First-principles data

| crystal | case | functional | remark | result |
|---|---|---|---|---|
| the gas-phase oxygen transfer Mo(EtCp)2 + N2O → MoO(EtCp)2 + N2 | - | transition-state theory with Eckart tunneling on PBE0-D3(BJ)//ωB97X-D3(BJ) | the same calculation in ωB97M-V missed its lab check on rates; in ωB97M-V at 300 °C it's limited by collisions, so only an upper bound; needs a change of spin, so may be far slower; another path, which needs no crossing of spins, may set the rate; overstated, as the saddle lies below the reactants; a far lower saddle may exist | log10 of the HPL rate coefficient (cm³ molecule⁻¹ s⁻¹) on the singlet PES at 100 °C -9.5; log10 of the HPL rate coefficient (cm³ molecule⁻¹ s⁻¹) on the singlet PES at 200 °C -9.6; log10 of the HPL rate coefficient (cm³ molecule⁻¹ s⁻¹) on the singlet PES at 300 °C -10.1; log10 of the HPL rate coefficient (cm³ molecule⁻¹ s⁻¹) on the singlet PES at 400 °C -10.7 |
| SiF(OCH3)3 + CH3OH → Si(OCH3)4 + HF (gas-phase protonolysis) | - | transition-state theory with Eckart tunneling on r²SCAN-D4//ωB97X-D3(BJ) | the same calculation in ωB97M-V missed its lab check on rates | log₁₀[k∞(100 °C)/(cm³ molec⁻¹ s⁻¹)] -27.1; log₁₀[k∞(200 °C)/(cm³ molec⁻¹ s⁻¹)] -24.5; log₁₀[k∞(300 °C)/(cm³ molec⁻¹ s⁻¹)] -22.8; log₁₀[k∞(400 °C)/(cm³ molec⁻¹ s⁻¹)] -21.6 |
| gas-phase ligand exchange Ni(dmap)2 + Si2H6 → NiH(dmap) + CH3N(CH3)CH2CH(CH3)OSiH2SiH3 | dmap: 1-dimethylamino-2-propoxide | transition-state theory with Eckart tunneling on PBE0-D3(BJ)//ωB97X-D3(BJ) | not checked against measurements; needs a change of spin, so may be far slower; a path in another spin may be far faster | log10 of the high-pressure rate constant k∞ (cm³ molecule⁻¹ s⁻¹) on the triplet potential energy surface at T = 100 °C -16.9; log10 of the high-pressure rate constant k∞ (cm³ molecule⁻¹ s⁻¹) on the triplet potential energy surface at T = 200 °C -15.1; log10 of the high-pressure rate constant k∞ (cm³ molecule⁻¹ s⁻¹) on the triplet potential energy surface at T = 300 °C -14.9; log10 of the high-pressure rate constant k∞ (cm³ molecule⁻¹ s⁻¹) on the triplet potential energy surface at T = 400 °C -14.8 |
| the gas-phase protolysis Al(CH3)2Cl + PH3 → Al(CH3)2(PH2) + HCl | - | transition-state theory with Eckart tunneling on PBE0-D3(BJ)//ωB97X-D3(BJ) | the same calculation in ωB97M-V missed its lab check on rates | log₁₀[k∞(100 °C)/(cm³ molec⁻¹ s⁻¹)] -26.2; log₁₀[k∞(200 °C)/(cm³ molec⁻¹ s⁻¹)] -23.4; log₁₀[k∞(300 °C)/(cm³ molec⁻¹ s⁻¹)] -21.5; log₁₀[k∞(400 °C)/(cm³ molec⁻¹ s⁻¹)] -20.2 |
| BBr3 + BCl3 → BBr2Cl + BBrCl2 (gas-phase ligand exchange) | - | transition-state theory with Eckart tunneling on ωB97M-V//ωB97X-D3(BJ) | not checked against measurements | log₁₀[k∞(100 °C)/(cm³ molec⁻¹ s⁻¹)] -23.2; log₁₀[k∞(200 °C)/(cm³ molec⁻¹ s⁻¹)] -21.4; log₁₀[k∞(300 °C)/(cm³ molec⁻¹ s⁻¹)] -20.2; log₁₀[k∞(400 °C)/(cm³ molec⁻¹ s⁻¹)] -19.3 |
| the gas-phase ligand exchange RhCl3 + Si(CH3)3(N(CH3)2) → Rh(N(CH3)2)Cl2 + SiCl(CH3)3 | - | transition-state theory with Eckart tunneling on r²SCAN-D4//ωB97X-D3(BJ) | not checked against measurements; in ωB97M-V at 300 °C it's limited by collisions, so only an upper bound; a ground state's spin is unsure; needs a change of spin, so may be far slower; overstated, as the saddle lies below the reactants | log10 of the HPL rate coefficient (cm³ molecule⁻¹ s⁻¹) on the singlet PES at 100 °C -9.6; log10 of the HPL rate coefficient (cm³ molecule⁻¹ s⁻¹) on the singlet PES at 200 °C -9.5; log10 of the HPL rate coefficient (cm³ molecule⁻¹ s⁻¹) on the singlet PES at 300 °C -9.6; log10 of the HPL rate coefficient (cm³ molecule⁻¹ s⁻¹) on the singlet PES at 400 °C -10.0 |
| SiCl3CH2CH3 + Zn(C2H5)2 → SiCl2(CH2CH3)2 + Zn(C2H5)Cl (gas-phase ligand exchange) | - | transition-state theory with Eckart tunneling on PBE0-D3(BJ)//ωB97X-D3(BJ) | not checked against measurements | log₁₀[k∞(100 °C)/(cm³ molec⁻¹ s⁻¹)] -29.0; log₁₀[k∞(200 °C)/(cm³ molec⁻¹ s⁻¹)] -26.4; log₁₀[k∞(300 °C)/(cm³ molec⁻¹ s⁻¹)] -24.6; log₁₀[k∞(400 °C)/(cm³ molec⁻¹ s⁻¹)] -23.4 |
| gas-phase oxidative-addition pathway from RhCl3 + CH4 to RhH(CH3)Cl3 | - | transition-state theory with Eckart tunneling on CCSD(T)//ωB97X-D3(BJ) | the same calculation in ωB97M-V missed its lab check on rates; a ground state's spin is unsure; a large T1 diagnostic; a lower saddle may exist; needs a change of spin, so may be far slower; may be far slower at low pressure; a path in another spin may be far faster; its basis overbinds saddles with such heavy atoms, so the barrier is probably too low | log10 of the high-pressure rate constant k∞ (cm³ molecule⁻¹ s⁻¹) on the triplet potential energy surface at T = 100 °C -26.3; log10 of the high-pressure rate constant k∞ (cm³ molecule⁻¹ s⁻¹) on the triplet potential energy surface at T = 200 °C -23.3; log10 of the high-pressure rate constant k∞ (cm³ molecule⁻¹ s⁻¹) on the triplet potential energy surface at T = 300 °C -21.3; log10 of the high-pressure rate constant k∞ (cm³ molecule⁻¹ s⁻¹) on the triplet potential energy surface at T = 400 °C -19.8 |
| gas-phase protolysis NbH3Cp2 + CH3OH → NbH2(CH3O)Cp2 + H2 | - | transition-state theory with Eckart tunneling on r²SCAN-D4//ωB97X-D3(BJ) | the same calculation in ωB97M-V missed its lab check on rates | log₁₀[k∞(100 °C)/(cm³ molec⁻¹ s⁻¹)] -32.4; log₁₀[k∞(200 °C)/(cm³ molec⁻¹ s⁻¹)] -28.6; log₁₀[k∞(300 °C)/(cm³ molec⁻¹ s⁻¹)] -26.0; log₁₀[k∞(400 °C)/(cm³ molec⁻¹ s⁻¹)] -24.2 |
| abstraction reaction O + Al(N(CH3)2)3 → Al(CH3NCH2)(N(CH3)2)2 + OH (gas phase) | - | transition-state theory with Eckart tunneling on PBE0-D3(BJ)//ωB97X-D3(BJ) | in ωB97M-V at 300 °C it's limited by collisions, so only an upper bound; overstated, as the saddle lies below the reactants; the pair may be trapped as a complex | log₁₀[k∞(100 °C)/(cm³ molec⁻¹ s⁻¹)] -9.2; log₁₀[k∞(200 °C)/(cm³ molec⁻¹ s⁻¹)] -9.2; log₁₀[k∞(300 °C)/(cm³ molec⁻¹ s⁻¹)] -9.1; log₁₀[k∞(400 °C)/(cm³ molec⁻¹ s⁻¹)] -9.1 |
| gas-phase reaction HF + SiCl(OSiH3)3 → HCl + SiF(OSiH3)3 | second reactant: a molecular model of a chloride; surface modeled: silica | transition-state theory with Eckart tunneling on PW6B95-D3(BJ)//ωB97X-D3(BJ) | not checked against measurements | log₁₀[k∞(100 °C)/(cm³ molec⁻¹ s⁻¹)] -29.3; log₁₀[k∞(200 °C)/(cm³ molec⁻¹ s⁻¹)] -26.0; log₁₀[k∞(300 °C)/(cm³ molec⁻¹ s⁻¹)] -23.8; log₁₀[k∞(400 °C)/(cm³ molec⁻¹ s⁻¹)] -22.2 |
| the gas-phase protolysis WOF4 + HBr → WOBrF3 + HF | - | transition-state theory with Eckart tunneling on CCSD(T)//ωB97X-D3(BJ) | the same calculation in ωB97M-V missed its lab check on rates; its basis overbinds saddles with such heavy atoms, so the barrier is probably too low | log₁₀[k∞(100 °C)/(cm³ molec⁻¹ s⁻¹)] -19.8; log₁₀[k∞(200 °C)/(cm³ molec⁻¹ s⁻¹)] -18.4; log₁₀[k∞(300 °C)/(cm³ molec⁻¹ s⁻¹)] -17.5; log₁₀[k∞(400 °C)/(cm³ molec⁻¹ s⁻¹)] -16.8 |
| gas-phase reaction MoH2Cp2 + Si(NH2)4 → MoH(NHSi(NH2)3)Cp2 + H2 | second reactant: a molecular model of an amino group; surface modeled: silicon nitride | transition-state theory with Eckart tunneling on PBE0-D3(BJ)//ωB97X-D3(BJ) | not checked against measurements | log₁₀[k∞(100 °C)/(cm³ molec⁻¹ s⁻¹)] -53.5; log₁₀[k∞(200 °C)/(cm³ molec⁻¹ s⁻¹)] -45.4; log₁₀[k∞(300 °C)/(cm³ molec⁻¹ s⁻¹)] -40.1; log₁₀[k∞(400 °C)/(cm³ molec⁻¹ s⁻¹)] -36.3 |
| gas-phase abstraction Rh(EtCp)(chd) + Br → Rh(cyclo[CH2CHCHCHCHCH])(EtCp) + HBr | chd: 1,3-cyclohexadiene | transition-state theory with Eckart tunneling on r²SCAN-D4//ωB97X-D3(BJ) | not checked against measurements; overstated, as the saddle lies below the reactants | log₁₀[k∞(100 °C)/(cm³ molec⁻¹ s⁻¹)] -9.6; log₁₀[k∞(200 °C)/(cm³ molec⁻¹ s⁻¹)] -9.5; log₁₀[k∞(300 °C)/(cm³ molec⁻¹ s⁻¹)] -9.5; log₁₀[k∞(400 °C)/(cm³ molec⁻¹ s⁻¹)] -9.4 |
| Sn(CH3)3(OH) + H2O → Sn(CH3)2(OH)2 + CH4 (gas-phase protonolysis) | - | transition-state theory with Eckart tunneling on PW6B95-D3(BJ)//ωB97X-D3(BJ) | the same calculation in ωB97M-V missed its lab check on rates | log₁₀[k∞(100 °C)/(cm³ molec⁻¹ s⁻¹)] -31.8; log₁₀[k∞(200 °C)/(cm³ molec⁻¹ s⁻¹)] -28.1; log₁₀[k∞(300 °C)/(cm³ molec⁻¹ s⁻¹)] -25.6; log₁₀[k∞(400 °C)/(cm³ molec⁻¹ s⁻¹)] -23.8 |
| Pt(CH3)(NH2)(CO)2 + NH3 → Pt(NH2)2(CO)2 + CH4 (gas-phase protonolysis) | - | transition-state theory with Eckart tunneling on ωB97M-V//ωB97X-D3(BJ) | this method missed its lab check on rates | log₁₀[k∞(100 °C)/(cm³ molec⁻¹ s⁻¹)] -42.9; log₁₀[k∞(200 °C)/(cm³ molec⁻¹ s⁻¹)] -36.9; log₁₀[k∞(300 °C)/(cm³ molec⁻¹ s⁻¹)] -32.8; log₁₀[k∞(400 °C)/(cm³ molec⁻¹ s⁻¹)] -29.9 |